Simulation summary

## SiC in F-43m, in shear on (111) along [1-10], other stresses relaxed
HSE06 on r²SCAN geometries results
remark: the same calculation in r2SCAN missed its lab check
ideal shear strength (estimated at r2SCAN's peak strain): 35.0 GPa

## (101) surface of α-cristobalite SiO₂ with 4.9 Q³ silanols per nm², reaction O-SiH2(NEt2)* + H → O-SiH2(NEtCHMe)* + H2 (hydrogen abstraction by a radical; following O-H* + SiH2(NEt2)2 → O-SiH2(NEt2)* + HNEt2; the grafted Si is bonded to one O of the surface), computational cell spanning 1.63 nm^2
HSE06-D3(BJ)//r²SCAN+rVV10 with a CCSD(T) cluster correction results
remark: not checked against measurements; no other adsorption site was searched
adsorption energy before reaction (negative if bound): 0.14 eV

## α-Al2O3 in R-3c, C on O's site next to N on O's site, charge +2, spin 1/2, about C1 symmetry, nucleus: Al with 5 O at 1.86 to 2.00 Å and 1 N at 1.96 Å, 2.86 Å from the atom with the most spin
HSE results
remark: the sign means little, as η is near 1
quadrupole coupling eQVzz/h of ²⁷Al: -2.93 MHz
field-gradient asymmetry η: 0.95

## oxygen vacancy in amorphous indium–gallium–zinc oxide (In:Ga:Zn atomic ratio 3:1:1), Fermi energy at E_C, chemical potential set by ½O₂
HSE results
remark: a learned potential made the glass; not checked against measurements
standard deviation over samples of the formation energy at the most stable site (charge +2): 0.36 eV
standard deviation over samples of the formation energy at the most stable site (charge 0): 0.14 eV